compound; space group; case; theory; remark; surface energy [J/m2]
Zr3As(231) slab; P4_2/n; -; r²SCAN+rVV10; -; 2.01
Ba2Sc2O5(110) slab; Ima2; -; r²SCAN+rVV10; -; 1.20
Fe11Rh5(112) slab; P4/mmm; -; r2SCAN; -; 2.54
A15 Nb3Te(110) slab; -; -; r²SCAN+rVV10; -; 1.89
ScZrNi2Sn2; R3m; (01-18) surface, no spin; r2SCAN; -; 1.67
Na2BaSnS4(310) slab; I-42m; -; r2SCAN; -; 0.48
K4Zr5O12; P-3m1; (20-23) surface; r2SCAN; -; 1.05
CuMn2O5(001) slab; C2/c; -; r²SCAN+U+rVV10; may be polar; 1.64